initially clean asymmetric-dimer Si(100)-p(2×2) with HCl added to a coverage of 3.4 × 10¹⁴ cm⁻², recoil ejection of Cl from the surface, kick along the outward normal to the Cl atom, which has 1 Cl-Si bond to the surface and is outermost, 1.18 nm² cell at 0 K; HSE06 on r2SCAN geometries (remark: the same calculation in r2SCAN missed its lab check on differences between elements' cohesive energies); frozen-atom removal energy (to take neutral Cl far away with every atom frozen) 4.13 eV